Computed values

Crystal  System  Method  Remark  Result
(111) face of bare copper  ordered monolayer of the thiol C2H6S (R-SH → RS* + ½ H2, R = ethyl), 3.64 molecules/nm², 1 per cell  BEEF-vdW on rev-vdW-DF2 geometries  not checked against measurements; without the metal adatoms that real thiolates bind  average reaction energy per adsorbate (uncoated surface and gas as reference, negative = favourable) -0.79 eV
otherwise H-covered Si(001)-2×1  reaction SiCl4(g) → SiCl3* + Cl* (dissociative adsorption) at the two atoms of one dimer (bare Ge and bare Ge), 2.36 nm² cell  r2SCAN+rVV10  not checked against measurements  precursor-state adsorption energy before reaction (negative = bound) -0.42 eV; product energy referenced to the separated reactants -1.83 eV
a-InGaZnO4  In atom (neighbours O at 2.15, 2.16, 2.25, 2.34 and 2.42 Å; H at 1.79 Å; nearest metal Zn at 3.06 Å; 1.79 Å from the defect) at an O vacancy holding one H (charge -1; as H on metal; the missing O was bonded to 1 In, 1 Ga and 1 Zn; nearest metals In at 1.8 Å, Zn at 1.9 Å, Ga at 2.1 Å, In at 2.7 Å and In at 3.5 Å)  LAK ΔSCF on r2SCAN geometries  not checked against measurements; a learned potential made the glass; it may ionize in a larger cell; metals trap two of the electrons, and in HSE06 such forms are almost never as stable as charge +1; without the cell's charged background, about 0.2 eV higher per unit of positive charge  In 3d core-level binding energy shift relative to the In average in the defect-free film -0.28 eV
reaction NiCp(NO)* → Ni(Cp)* + NO* on Ni/Si-terminated NiSi(111)  -  rev-vdW-DF2  -  Ni-N bond length in the transition state (breaking bond) 2.27 Å; abs(ν_imag) at the TS, rigid slab 63 cm^-1; Bader charge on the adsorbate in the transition state (net) -1.56 e; ΔZPE‡ (forward) -0.03 eV
am-SiO2 with a surface OH concentration of 4.1 per nm²  surface O atom (bonded to Si, and to W of the adsorbate; 0.4 Å below the adsorbate-free surface's top heavy atom) beside the adsorbed product of the step O-H* + O-W(NtBu)2(NMe2)* → (O)2W(NtBu)2* + HNMe2 (earlier: W(NtBu)2(NMe2)2 binds at O-H and loses NMe2 as HNMe2), 0.69 nm⁻² coverage  HSE06 ΔSCF on r2SCAN+rVV10 geometries  its lab check passed, but had no case like this; one small patch, and a learned potential made the glass; the surface is metastable, as it has a lower form; the product may have lower forms  BE(O 1s) relative to E_vac of the surface prior to adsorption (single-line experimental calibration) 537.06 eV; O 1s binding energy shift relative to the substrate peak -1.11 eV
amorphous In-Ga-Zn oxide (In:Ga:Zn = 4:1:1)  In atom (bonded to 5 O and 1 H; to 6 O without the defect; 2.32 Å from the defect) at interstitial H (charge -1; as H on metal; nearest metals Zn at 1.7 Å, In at 2.3 Å, In at 2.4 Å, In at 2.5 Å and In at 3.0 Å)  LAK on r2SCAN geometries  such values missed their lab check, which had only other elements; a learned potential made the glass; usually not the lowest form at this charge; includes a lasting rearrangement of the glass  C_Q(¹¹⁵In) 194 MHz
amorphous HfO2 film surface with an areal OH density of 6.7/nm²  reaction [C2H5O]* + HfCp(NMe2)3 → NMe2* + [C2H5O]Hf(C5H5)(NMe2)2 (HfCp(NMe2)3 = (cyclopentadienyl)tris(dimethylamido)hafnium) at a full inhibitor layer of ethanol (bound by EtOH + OH* → C2H5O* + H2O; 5.9 per nm²), in-plane cell area 1.19 nm², pressure of the gas 10 Pa  transition-state theory on optB88-vdW//r2SCAN+rVV10  not checked against measurements; a higher saddle may lie on the way; from a constrained structure, not a true saddle; one patch of a glass that a learned potential made; the constraint may raise the top; with estimated vibrations  log10 of the surface reaction rate constant relative to the adsorbed state, k in s⁻¹, T = 250 °C -22.9
bare W(110)  reaction SiMe3(NMe2) → C5H14NSi* + H* (by C-H scission; SiMe3(NMe2) = (dimethylamino)trimethylsilane), 1.13 nm² cell, gas at 10 Pa  transition-state theory on r2SCAN+rVV10  this method missed its lab check on sticking probabilities  Arrhenius activation energy of the reaction from the adsorbed state at 250 °C 0.21 eV; log10 of the pre-exponential factor for the reaction from the adsorbed state in s⁻¹ at 250 °C 12.1; log10 of the surface reaction rate constant relative to the adsorbed state, k in s⁻¹, T = 250 °C 10.0; lg(k_rev/s⁻¹), T = 250 °C -1.4; log10 γ (γ = reaction probability per collision) at 250 °C 0.0
ZrF3-NHZr(OH)3 + HF2⁻ reaction in water (Zr–N cleavage, cluster model of an oxidized Zr nitride surface)  3 additional explicit water molecules, 1 M etchant, alternative to the lowest pathway found, incoming group binds to the metal first  ωB97M-V/SMD//B3LYP-D4  this method missed its lab check; the metal has fewer neighbors than in many solids, so may react far more easily than its film; the metal may hold too few waters; ωB97M-V's barriers on metals are below measured ones; forms with a further bridge, which can be much lower, were left out  Gibbs energy of activation at 25 °C taken as the largest increase from the reactants or any preceding minimum 97.0 kJ mol⁻¹
Mg-doped anatase TiO2 with 1 Mg substituting for Ti and 1 oxygen vacancy per 16 formula units  lowest-energy configuration found, zero stress, space group Pm  DD-PBE0 on r2SCAN+rVV10 geometries  not checked against measurements  calculated energy gap 3.78 eV
Ta(NtBu)(NEt2)3 adsorbed on amorphous Al2O3 with 7.2 F per nm²  non-dissociative adsorption, θ = 0.45 nm⁻²  RPBE-D3//r2SCAN+rVV10  not checked against measurements; one small patch, and a learned potential made the glass; the surface is metastable, as it has a lower form; a bond of the surface opens  E_ads (negative for stable adsorption) -1.90 eV
InAs (F-43m) with a substitutional zinc concentration of 1.1×10²¹ cm⁻³ (6.25% of the indium sublattice)  regular array of uncharged dopant atoms, r2SCAN+rVV10-optimized cell of the undoped host, spin-orbit effects omitted  r²SCAN  not checked against measurements  number of free holes contributed by each dopant atom 1
aqueous conversion of [Cu(C2H7NO)2(H2O)2]²⁺ (octahedral, doublet, ligand bound by 2 alcohol OH and 2 amine N, protonated at coordinated alcohol O ×2) to [Cu(C2H7NO)2(H2O)3]²⁺ (octahedral, doublet, ligand bound by 1 alcohol OH and 2 amine N, protonated at alcohol O and coordinated alcohol O)  balanced by liquid water; ligand, in any protonation state: ethanolamine  LC-ωPBE-D3(BJ)/SMD//B3LYP-D4 with no outer waters  not checked against measurements  standard Gibbs energy change at 25 °C 18.5 kJ mol⁻¹
N2 adsorbed on Si-terminated tetragonal MoSi2(112) precovered with 9.7 N per nm²  1.24 nm² cell  optB88-vdW//rev-vdW-DF2  the same calculation in rev-vdW-DF2 missed its lab check on clean surfaces; the surface itself rearranges; the layer has a lower arrangement that the search missed; may include a further rebuilding of the surface  adsorption energy (negative values indicate binding) -0.25 eV; adsorption energy difference from the bare surface (positive if weaker) -0.09 eV
Si(100)-(2×1) with two H per dimer, one on each dimer atom  reaction Si-H* + MoO2Cl2 → Si-Cl* + MoHO2Cl at a full inhibitor layer of butylphosphonic acid (bound by BuPO3H2 + H* → PC4H10O3* + H2; 5.1 per nm²), less one molecule per cell,, in-plane cell area 1.18 nm², pressure of the gas 10 Pa  transition-state theory on optB88-vdW//r2SCAN+rVV10  not checked against measurements; with estimated vibrations  k_B T² d ln k_des/dT for the gaseous product at 400 °C 1.10 eV; log10 of the desorption rate constant of the gaseous product in s⁻¹ at 400 °C 8.5
reaction Ir(C2H4)2(acac)* + H* → Ir(C2H4)2* + Hacac* on Ir(111)  Hacac: acetylacetone (enol), acac: acetylacetonate  optB88-vdW//rev-vdW-DF2  the same calculation in rev-vdW-DF2 missed its lab check; only an estimate, as no saddle converged  E_TS − E_IS, with the reactants adsorbed separately as the initial state 0.38 eV